Simulation summary

an adlayer of NO on Al/Ru-terminated RuAl(110), 1.01 nm² cell; rev-vdW-DF2; work function at a coverage of 1.0 per nm² 5.00 eV; q_Bader per adsorbate (average, 1.0 nm⁻²) -0.34 e; work function at a coverage of 3.9 per nm² 5.24 eV; q_Bader per adsorbate (average, 3.9 nm⁻²) -0.35 e; work function at a coverage of 5.9 per nm² 5.29 eV; q_Bader per adsorbate (average, 5.9 nm⁻²) -0.34 e
non-crystalline In-Zn oxide of metal composition In:Zn = 5:1, O atom (of a hydroxyl; neighbours Zn at 2.04 Å (which has 4 O), In at 2.25 Å (6 O), In at 2.37 Å (6 O); H at 0.969 Å; 0.97 Å from the defect) at interstitial H (charge +1; as a hydroxyl; nearest metals Zn at 2.3 Å, Zn at 2.3 Å, In at 2.5 Å, In at 2.6 Å and In at 2.7 Å); r2SCAN ΔSCF (remark: a learned potential made the glass; without the cell's charged background, about 0.2 eV higher per unit of positive charge); ΔBE(O 1s) relative to the O mean in the defect-free film 1.72 eV
non-crystalline In-Ga oxide of metal composition In:Ga = 1:2, O atom (bonded to 1 In and 2 Ga; 3.53 Å from the defect) at an O vacancy holding one H (charge +1; as H on metal; the missing O was bonded to 1 In and 2 Ga; nearest metals Ga at 1.9 Å, In at 2.2 Å, Ga at 2.3 Å, Ga at 3.1 Å and Ga at 3.7 Å); r²SCAN (remark: such values missed their lab check; a learned potential made the glass); electric quadrupole coupling constant C_Q of the O-17 nucleus 5.69 MHz; EFG asymmetry parameter η 0.15
Na atom occupying an Hf site in amorphous Hf₄₁Si₁₁N₄₈, mean value over the sites sampled; r²SCAN (remark: a learned potential made the glass); q_Bader(Na) 0.83 e; volume enclosed by the zero-flux surfaces around Na 7.5 Å3; local magnetic moment of Na 0 μB; shortest interatomic distance from Na 2.29 angstrom
α-cristobalite SiO2(101) with 4.9 NH2 per nm², band of the Hf-N stretch of N bonded to two C and Hf (mixed with the rock of CH3 bonded to C; rock of CH3 bonded to N; the higher in wavenumber of 2 such; 2 modes per cell) at the reacting site after the step N-H* + Hf(NEtMe)4 → N-Hf(NEtMe)3* + HNEtMe, 1.6 nm² cell; rev-vdW-DF2 (remark: such values missed their lab check in r2SCAN+rVV10; one of several forms of this termination; the product may have lower forms); harmonic band position averaged over modes with intensities as weights 553 cm-1
bare anatase-phase TiO₂ (101) substrate, N atom (bonded to 2 C and Si) of intact adsorbed SiH3(NiPr2), adsorbate coverage of 0.86 per nm²; PBEsol ΔSCF on r2SCAN+rVV10 geometries (remark: not checked against measurements); chemical shift of the nitrogen 1s binding energy relative to nitrogen bound to 2 C and Si in SiH₃(NiPr₂) vapour -0.19 eV
cleavage of one Cl atom from adsorbed SiBr₂Cl to form SiBr₂* and Cl* on the Sc/Si termination of ScSi(010) (axes chosen so that c < a < b); rev-vdW-DF2 (remark: this method missed its lab check; the barrier may be too low, as DFT didn't follow the whole path); energy barrier for the surface reaction from the adsorbed initial state 0.10 eV
originally bare (010) face of alpha-MoO₃ after uptake of 10.8 HF molecules per square nanometer, in-plane supercell area: 1.29 nm2; r2SCAN+rVV10 (remark: a rebuilt layer, which a real surface needn't reach; from a provisional projection; the slab may be too thin); pre-modification mean ICOHP of the back bonds to Mo that survive, at surface O that becomes bonded to 1 added H -5.20 eV; final-state average ICOHP of the unbroken back bonds to Mo of surface O atoms having 1 added H neighbours -5.38 eV
H at an interstitial site in amorphous Ga-Sn-Zn oxide (Ga:Sn:Zn = 1:2:4 at. ratio); HSE (remark: a learned potential made the glass; not checked against measurements; a larger cell would probably lower r2SCAN's barrier at some sites); SD over sites of the lowest one-hop barrier from H on a metal to a hydroxyl, charge state -1 0.47 eV
ZnO (P63mc) with Ce on 2.78% of the Zn sites (1.2×10²¹ cm⁻³), periodic array of neutral dopants, at the undoped r2SCAN lattice, site symmetry m, no spin-orbit coupling; r²SCAN (remark: not checked against measurements; another form is close in energy, and other methods may prefer it); mean energy of the third-lowest majority-spin Ce f level in the conduction band (above the valence band edge) 4.43 eV; bottom of the third-lowest majority-spin Ce f level in the conduction band (above the valence band edge) 4.32 eV; top of the third-lowest majority-spin Ce f level in the conduction band (above the valence band edge) 4.45 eV; filling of the third-lowest majority-spin Ce f level in the conduction band 0.0 %; share on Ce of the third-lowest majority-spin Ce f level in the conduction band 85 %
low-density amorphous InGaZnO₄ (5.53 g/cm³), O atom (bonded to 2 In, 1 Ga and 1 Zn; 3.79 Å from the defect) at interstitial H (charge +1; as a hydroxyl; nearest metals In at 2.5 Å, In at 2.6 Å, Ga at 2.9 Å, In at 3.2 Å and In at 3.5 Å); LAK on r2SCAN geometries (remark: such values missed their lab check; a learned potential made the glass); electric quadrupole coupling constant C_Q of the O-17 nucleus 1.80 MHz
hydroxylated α-Al₂O₃(0001) surface (15.3 bridging OH nm⁻²), reaction O-H* + (O)2AlEt* → (O)3Al* + C2H6 (later ligand exchange; following O-H* + AlEt3 → O-AlEt2* + C2H6 and then O-H* + O-AlEt2* → (O)2AlEt* + C2H6; the grafted Al is bonded to two O and one OH of the surface), 1.37 nm² simulation cell; rev-vdW-DF2//r2SCAN+rVV10 (remark: not checked against measurements); reaction energy to the separated products -0.07 eV; ΔEr to the adsorbed product state, prior to desorption -0.28 eV; energy cost of desorbing the gaseous product from the surface 0.21 eV